DFT results

We ran HSE06+D3 on C5H4N2O2 (P21/m) (-2% uniaxial strain along [010]) and found that its computed minimum direct band gap is 4.402 eV, its energy difference ΔE with respect to the unstrained lattice is 0.342 meV per atom and its σ_uniaxial (tensile > 0) is -0.507 GPa. We ran HSE06 on K2CdTiO4 (I-4) (+1.12% shear strain between [001] and [110]) (remark: doubtful: it relaxed to a cell whose proportions differ from the given one's by over 8%) and found that its computed minimum direct band gap is 4.822 eV, its harmonic average of the effective mass of holes over crystal directions is 4.696 m_0, its energy difference ΔE with respect to the unstrained lattice is 0.186 meV per atom and its shearing stress (τ) is 0.300 GPa. When rhombohedral S (+0.75% (0001) biaxial strain) is calculated with HSE06+D3, the computed minimum direct band gap is 3.493 eV, the energy difference ΔE with respect to the unstrained lattice is 0.076 meV per atom and the average in-plane stress (tensile positive) is 0.124 GPa. When InB₃N₄ (Amm2, No. 38) (-0.75% (010) biaxial strain) is calculated with PBEsol, the computed minimum direct band gap is 0.733 eV. When SrTe3 (P-421m) is calculated with r2SCAN, the computed minimum direct band gap is 1.167 eV. We ran PBE0-1/3 on wurtzite CdSe (P63mc) (+4.5% shear strain between [11-20] and [0001]) and found that its computed minimum direct band gap is 2.645 eV. Experimentally, unstrained CdSe (hexagonal, P63mc) has a band gap of 1.7 eV. When F (Fmmm, No. 69) (at 4 gigapascals) is calculated with r2SCAN+D3(BJ), the computed minimum direct band gap is 2.464 eV. When Bi₄Te₄SeS (P2/m, No. 10) (ε_[010] = -2.25%, uniaxial) is calculated with GW (G₀W₀@r2SCAN), the computed minimum direct band gap is 0.769 eV. We ran r2SCAN+D3(BJ) on As4Se2S3 (C2/c) (-3.6% uniaxial strain along [100]) and found that its computed minimum direct band gap is 0.927 eV. We ran HSE06 on SrAl₂PbO₆ (R32, No. 155) and found that its computed minimum direct band gap is 0.896 eV. When K₂TiBr₄I₂ (C2/m, No. 12) is calculated with MVS, the computed minimum direct band gap is 1.675 eV. When In₃Al₂AsSb₄ (C2, No. 5) is calculated with sX-LDA, the computed minimum direct band gap is 0.552 eV and the median of the optical transition energies is 3.287 eV. We ran HSE06 on SnSeO₅ (C2/c, No. 15) (at 6 gigapascals) and found that its computed minimum direct band gap is 3.894 eV and its median of the optical transition energies is 11.21 eV. We ran HSE06 on Mg3ZnSTeSe2 (Amm2) and found that its computed minimum direct band gap is 1.842 eV and its harmonic average of the effective mass of holes over crystal directions is 0.472 m_0. We ran B3PW91 on CaSnSb2O8 (Cmmm) and found that its computed minimum direct band gap is 2.711 eV. When ScB₃N₄ (P-43m, No. 215) is calculated with HSE06, the computed minimum direct band gap is 4.832 eV, the shear modulus (VRH average) is 82.23 GPa, the Hill-averaged Young's modulus is 224.8 GPa, the elastic constant C11 is 427.4 GPa, the elastic constant C12 is 208.9 GPa and the elastic constant C44 is 67.91 GPa.